DFT results

We ran DD-PBE0 on HSE06 geometries on interstitial Si in beta-Si3N4 (P63/m) (charge -1, spin 1/2, about Cs symmetry, nucleus: N with 3 Si at 1.70 to 1.83 Å, 2.85 Å from the atom with the most spin, mean of 2 alike) and found that its isotropic part of the nitrogen-14 hyperfine tensor is 6.07 MHz, its dipolar hyperfine coupling T of ¹⁴N (A∥ = A$_{iso}$ + 2T) is 2.24 MHz, its C$_Q$(¹⁴N) is -2.17 MHz and its Voronoi spin population of the atom is 0.047 electrons.